Computed values

reaction H2* → 2 H* on Ru/Si-terminated CsCl-type RuSi(110) precovered with 14.4 Si per nm², 0.97 nm² cell by rev-vdW-DF2 (remark: this method missed its lab check on clean surfaces' barriers) => forward activation barrier from the adsorbed reactant 0.89 eV, apparent activation barrier, referenced to the gas-phase reactant 0.83 eV
wet-etch acid hydrolysis of the Si-C bond of Si(OH)$_{3}$-C$_{6}$H$_{5}$ by H$_{3}$O⁺ in water (cluster model of a low-κ film as made or after plasma), 3 further explicit waters, etchant at 1 mol/L, direct path with no adduct by ωB97M-V/C-PCM//B3LYP-D4 (remark: this method missed its lab check; the change with temperature is unreliable; probably too high, as the hydronium must stay beside the bond) => log₁₀(k$_{TST}$/s⁻¹) per bond (80 °C, [etchant] = 1 M) -7.6, log₁₀(k$_{TST}$/s⁻¹) per bond (160 °C, [etchant] = 1 M) -5.7
substrate-free ZrO$_{2}$ film with a thickness of 8 cation layers, cut parallel to the (101) plane of the polar Pca21 crystal, polar axis c, with 3 × (O replaced by NH) on each face per 37 Å² cell by PBEsol on r2SCAN+rVV10 geometries (remark: not checked against measurements; it may have no barrier to the lower form; sensitive to the arrangement of H; only metastable) => vacuum-level shift on going from the negatively to the positively polarised face -1.39 eV
elementary step SiFN(CH$_{3}$)$_{2}$* + * → N(CH$_{3}$)$_{2}$* + SiF* on Si-terminated Mo$_{5}$Si$_{3}$(110) by RPBE//rev-vdW-DF2 => forward activation barrier from the adsorbed reactant 1.12 eV
decomposition of SiH$_{2}$I$_{2}$* to SiHI$_{2}$* + H* over silicon-terminated Mo$_{3}$Si(110) with preadsorbed iodine (5.9 atoms/nm²), 1.35 nm² cell by harmonic transition-state theory on rev-vdW-DF2 (remark: this method missed its lab check on clean surfaces' barriers; the layer rearranges into a higher form than its reference, and a lower one may exist; any barrier to entering the layer is left out) => log10 of the probability of reaction per impinging gas molecule at 300 °C, provided the layer does not block it -9.6
ordered Hf$_{0.5}$Zr$_{0.5}$O$_{2}$ [Pc], $\mathrm{Al_{Hf}}$–$\mathrm{C_{O}}$ center, polar orthorhombic phase, Hf and Zr in alternate (001) planes, charge 0, spin 1/2, on the O site with 2 Hf and 1 Zr at a mean 2.11 Å, about C1 symmetry, nucleus: Zr with 7 O at 2.09 to 2.26 Å, 3.15 Å from the atom with the most spin by HSE06 => quadrupolar coupling constant of ⁹¹Zr -37.4 MHz, asymmetry parameter η 0.73, Voronoi atomic spin population ρ 0.009 electrons, N$_{s}$↑ − N$_{s}$↓ in the atom's PAW sphere 0.003 electrons, p-projected spin magnetization within the atom's PAW sphere 0.001 electrons, d contribution to the site's PAW-sphere spin magnetisation 0.006 electrons
Zn_6/θ-TaN(0001) with 1 ML NH occupying the next N sites, unreacted with the surface by RPBE (remark: the same calculation in r2SCAN+rVV10 missed its lab check; an idealized termination) => E$_{upright}$/heaped − E$_{flat}$ 0.13 eV
a Si vacancy with added H near the interface of SiO2 on Si0.75Ge0.25(001) strained to Si, 3.5 Å into the Si0.75Ge0.25 from interface 1 by HSE06 (remark: one site in one model; the defect moves or rebonds away from this site) => total spin magnetisation in charge state +1 0.00 μ_B, H–Si bond length, the shortest bond of the H atom, in charge state +1 1.524 angstrom, IAO atomic charge of H for the defect in charge state +1 -0.10 e
amorphous phase of In-Ga-Zn-O with 1:3:2 cation stoichiometry, Zn atom (bonded to 4 O; 3.23 Å from the defect) at an O vacancy (charge 0; the missing O was bonded to 2 In and 2 Zn; nearest metals Zn at 1.4 Å, In at 1.8 Å, Zn at 2.3 Å, In at 3.1 Å and Zn at 3.2 Å) by r2SCAN (remark: such values missed their lab check; a learned potential made the glass) => ⁶⁷Zn NMR quadrupolar coupling parameter C_Q 15.9 MHz, electric field gradient asymmetry parameter 0.47
monoclinic HfO$_{2}$ [P2$_{1}$/c], $\mathrm{Mg_{Hf}}$–$\mathrm{H_{i}}$ center, net spin 1 μB at charge 0 and 0 μB at charge -1 by HISS (remark: one charge is never the lowest (negative U); from an extrapolated curve; such values missed their lab check) => Franck–Condon energy E$_{FC}$ in final charge state 0, from the ground-state geometry of initial charge state -1 1.50 eV, S$_{HR}$ in charge state 0, from the geometry of charge state -1 46
amorphous In-Ga-Zn oxide (In:Ga:Zn = 2:1:2), O atom (neighbours Zn at 2.01 Å (which has 4 O), In at 2.10 Å (4 O), In at 2.23 Å (5 O), In at 2.28 Å (6 O)), defect-free, quenched sample 6 by r2SCAN ΔSCF (remark: not checked against measurements; a learned potential made the glass) => XPS chemical shift ΔE$_{b}$ of the O 1s level relative to its mean in the defect-free film 0.23 eV
Sb substituting for Si at the metastable form of the coincidence interface of Si-terminated NiSi2(111) with N-terminated TiN(111), one solute atom per 0.88 nm², matched at 7:12 surface cells, rotated by 10.9°, TiN strained by -2.8% and -2.8% by r2SCAN (remark: not checked against measurements; an idealized interface, with no sites tried inside the TiN; the clean interface may be only metastable; the fracture surfaces are metastable; the conductor would break within itself first) => fracture-surface segregation energy of a substitutional solute relative to bulk NiSi$_{2}$, solute on the NiSi$_{2}$ side (negative if bound) -3.32 eV
isolated O adatom on Rh(100) by RPBE (remark: not checked against measurements) => adsorption energy relative to the free atom (negative = bound) -4.576 eV
decomposition of HCN* to CH* + N* over silicon-terminated NbSi$_{2}$(10$\bar{1}$2) with preadsorbed chlorine (3.9 atoms/nm²), 1.53 nm² cell by r2SCAN+rVV10//rev-vdW-DF2 (remark: the same calculation in rev-vdW-DF2 missed its lab check on clean surfaces' barriers; the barrier may be far too high, as the path may not begin at the reactant's lowest pose; any barrier to entering the layer is left out) => apparent activation barrier, referenced to the gas-phase reactant -1.00 eV
gaseous TiClBr2, name: dibromochlorotitanium by G0W0@ωB97X-D3(BJ)//ωB97X-D3(BJ) (remark: not checked against measurements) => ionisation energy of occupied level 13, counted from the highest, degenerate levels grouped 24.1 eV, ionisation energy of occupied level 14, counted from the highest, degenerate levels grouped 24.8 eV
MgO(100) (initially clean) + 8.5 HBr(ads) per nm², 1.41 nm² cell by RPBE//r2SCAN+rVV10 (remark: a rebuilt layer, which a real surface needn't reach) => E$_{vac}$(modified) − E$_{vac}$(unmodified), each relative to the potential deep in the slab 2.14 eV
Pd at an Ni site in a-Ni$_{50}$Ta$_{50}$, mean over sites by r2SCAN (remark: a learned potential made the glass) => net atomic charge of Pd from Bader analysis -1.08 e, Bader atomic volume of Pd 17.1 Å3, magnetic moment per Pd atom 0 μ_B, NN distance around Pd 2.46 angstrom
gas-phase ligand exchange TaCp(CO)4 + AlCl3 → TaCl(CO)4 + AlCpCl2 by ωB97X-D3(BJ) => newly formed Ta–Cl bond distance in product 1 2.32 angstrom, Mayer bond order of the new Ta-Cl bond in the first product 1.09, Hirshfeld stockholder charge on the first product's tantalum atom 0.32 e, r_Al–C (new bond in product 2) 2.19 angstrom, Mayer bond order between the newly bonded Al and C atoms in the second product 2.18, Hirshfeld partial charge q(Al) in the second product 0.46 e
low quartz (SiO$_{2}$), $\mathrm{Zr_{Si}}$–$\mathrm{Cu_{i}}$ center, in its lowest form at each charge by HSE06 (remark: not checked against measurements) => Ω$_{rel}$ for q = +2 with E$_{F}$ at the valence-band maximum 14.4 Å3, charge-state +2 relaxation volume, Fermi level pinned to the conduction band edge 48.1 Å3
the gas-phase protolysis Co(acac)2 + (CH3)3CNH2 → Co((CH3)3CNH)(acac) + Hacac, Hacac: acetylacetone (enol), acac: acetylacetonate by collision-limit rate theory on ωB97M-V//ωB97X-D3(BJ) (remark: this method missed its lab check on rates; no saddle was found, and the real rate may be far lower) => log10 of an upper bound on the fraction of collisions that lead to reaction at 100 °C in the high-pressure limit -19.8, log10 of an upper bound on the fraction of collisions that lead to reaction at 200 °C in the high-pressure limit -15.4, log10 of an upper bound on the fraction of collisions that lead to reaction at 300 °C in the high-pressure limit -12.5, log10 of an upper bound on the fraction of collisions that lead to reaction at 400 °C in the high-pressure limit -10.5
a single Zn adatom on Ta(100) by RPBE (remark: the same calculation in r2SCAN+rVV10 missed its lab check on barriers) => lowest-barrier direction's hop activation energy 0.431 eV
the transition state of the gas-phase reaction CoCp(CO) + Si(OOH)(OSiH3)3 → CoH(OOSi(OSiH3)3)Cp(CO), singlet path; second reactant: a molecular model of a hydroperoxide; surface modeled: silica by ωB97X-D3(BJ) => length of the breaking H–O bond 1.36 angstrom, Mayer bond order of the breaking H–O bond 0.30, forming Co–H bond length 1.48 angstrom, Mayer bond order of the forming Co-H bond 0.59, forming Co–O bond length 1.94 angstrom, Mayer bond order of the forming Co-O bond 0.50
SiFCH$_{3}$* dissociation to CH$_{3}$* and SiF* on the mixed Ni/Si termination of NiSi(010) (b < a < c setting) by harmonic transition-state theory on r2SCAN+rVV10//rev-vdW-DF2 (remark: the same calculation in rev-vdW-DF2 missed its lab check on barriers) => log10 of the forward rate constant in s⁻¹ at 200 °C 6.6, log10 of the forward rate constant in s⁻¹ at 300 °C 7.6, log10 of the forward rate constant in s⁻¹ at 400 °C 8.3, log10 k$_{b}$ (s⁻¹ per site, unit coverages) at 300 °C 4.2
Al impurity replacing Hf at the 180° DW on (010) in the polar o-phase (Pca2_1) of HfO$_{2}$, with the tetragonal pattern kept and the polar layers in register, at -1% biaxial strain across the polar axis, charge -1, defect at (0, 0, 0) of the non-polar parent's cell, one defect per 53 Å² of wall, wall moving with oxygen staying in its cation tetrahedron by r2SCAN on r2SCAN+rVV10 geometries (remark: not checked against measurements) => domain-wall propagation barrier in the absence of the defect, at equal wall area 0.235 eV
C$_{2}$H$_{4}$/Ge(100)-(2×1) with OH and H on opposite ends of each dimer and every OH on the same side of the row, coverage 0.78 per nm², intact by r2SCAN+rVV10 (remark: at best metastable, as a reacted form is lower in r2SCAN+rVV10) => closest-contact distance between adsorbate C and surface H atoms not bonded to each other 2.26 angstrom, maximum adsorption-induced C–C bond length change 0.004 angstrom, largest C-H bond length change upon adsorption 0.002 angstrom
tetragonal SrTiO$_{3}$, $\mathrm{Na_{Sr}}$–$\mathrm{Sc_{Ti}}$ center, charge -1, spin 1/2, about C1 symmetry, nucleus: Sc with 6 O at 2.03 to 2.09 Å, part of the defect, 4.32 Å from the atom with the most spin by PBEsol on HSE06 geometries (remark: this charge is never the stable one; some of the distortion may be the host's own) => Voronoi atomic spin population ρ -0.001 electrons
substitutional W at the Mo site in a freestanding 2H-MoS$_{2}$ monolayer under a tensile biaxial strain of 2% by r2SCAN+rVV10 => ground-state charge for electron chemical potential at midgap 0.00 e
gaseous Se(NEtMe)2, name: bis(ethylmethylamido)selenium by ωB97X-D3(BJ) => q$_{Hirshfeld}$(Se) 0.15 e, Hirshfeld charge on each ethylmethylamido ligand -0.07 e
gaseous GaBr3(OMe2), name: tribromo(dimethyl ether)gallium by binary-encounter-Bethe (BEB) theory on G0W0 levels//ωB97X-D3(BJ) (remark: not checked against measurements) => total electron ionization cross section at 100 eV 22.0 Å², total electron ionization cross section at 200 eV 17.2 Å², total electron ionization cross section at 500 eV 10.2 Å², total electron ionization cross section at 1000 eV 6.21 Å²
gas-phase dissociation Se(NH2)(NHtBu)⁺ → Se(NH2) + NHtBu⁺ (rearranged) by ωB97M-V//ωB97X-D3(BJ) (remark: not checked against measurements; the ion is at best metastable) => ΔE of dissociation at 0 K -0.34 eV
PtSi [Pnma], MnP-type structure, axes b < a < c, in shear on (010) along [001], other stresses relaxed by r2SCAN (remark: in r2SCAN the structure is unstable, or nearly so, even before it's strained) => ε$_{⊥}$ (normal to the slip plane) at shear strain γ = 19.2% 6.7 %, ε$_{⊥}$ (normal to the slip plane) at shear strain γ = 21% 6.3 %
amorphous Ga-Zn oxide (Ga:Zn = 5:1), O atom (neighbours Ga at 1.87 Å (which has 5 O), Zn at 1.90 Å (3 O), Ga at 1.92 Å (6 O)), defect-free, quenched sample 4 by r2SCAN ΔSCF (remark: not checked against measurements; a learned potential made the glass) => XPS chemical shift ΔE$_{b}$ of the O 1s level relative to its mean in the defect-free film -0.31 eV